Formula & Space group & Case & Functional & Remark & Equilibrium activation energy of diffusion by Ti vacancies, from its most stable site (Ti-rich) [eV] & Equilibrium activation energy of diffusion by Ti vacancies, from its most stable site (B-rich) [eV] \\
\hline
TiB2 & P6/mmm & dissolved Cr, rich limits set by the pure elements or spontaneous vacancies, ignoring other compounds & RPBE on r2SCAN geometries & the same calculation in r2SCAN missed its lab check; may not be converged with the cell's size; this route is in doubt & 9.99 & 6.89 \\